Computed values

GGA-PBEsol predicts that La2BCl [R-3m] (remark: doubtful) has a phonon resistivity ρ_ph perpendicular to c at T = 300 K of 187.7 micro-ohm cm, a phonon resistivity ρ_ph parallel to c at T = 300 K of 330.0 micro-ohm cm, a dimensionless electron–phonon coupling λ_el-ph of 0.616 and an electron mean free path (EMFP) at 300 K of 1.741 nm.

r²SCAN predicts that Ga4N3As [P3m1, No. 156] (uniaxially strained by +1.5% along [1-100]) (remark: without LO-TO splitting) has a highest phonon wavenumber at q = 0 (without LO–TO splitting) of 648 1/cm.

r²SCAN gives Ca2CdTe3 [P-3m1] an electron effective mass of 0.38 mₑ.

vdW-DF predicts that RuPtZnAl [F-43m] (remark: without LO-TO splitting) has a highest phonon wavenumber at q = 0 (without LO–TO splitting) of 277 1/cm.

PET-MAD-S 1.6 (machine-learned potential) gives Ta2VN3 [P63/mmc] (remark: without LO-TO splitting) a highest phonon wavenumber at q = 0 (without LO–TO splitting) of 591 1/cm.

HSE gives CaRuRhAs2 [I-4m2] a lowest q = 0 optical phonon frequency ν_opt (minus sign if imaginary) of 124.6 1/cm.

MEAM (force field) gives MoPt2-type VPt2 (biaxial ε_∥ = +2%, (001) plane) (remark: without LO-TO splitting) a highest phonon wavenumber at q = 0 (without LO–TO splitting) of 361 1/cm.

r2SCAN+D4 predicts that CsRbTlInO4 [P2/m, No. 10] has a ΔH_f of -1.42 eV atom⁻¹.

GGA-PBEsol gives MgZn2S3 [R3m] a ΔH_f of -1.00 eV atom⁻¹.

HSE predicts that ScPt5Al2 [I4/mmm, No. 139] (in the YPt5Al2 lattice) has a calculated E_gap of 0.00 eV.

RPA@PBEsol gives FeMnNi [I4mm, No. 107] (remark: doubtful: it includes the strain energy of another functional's geometry) a ΔH_f of 0.10 eV atom⁻¹.

WC gives Mn2CoSn [F-43m, No. 216] (biaxial ε_∥ = +2%, (111) plane) a mean density of states in a window of roughly ±0.2 eV centred on E_F of 1.229 states/eV per atom and a mean Fermi speed of 2.197 10⁵ m/s.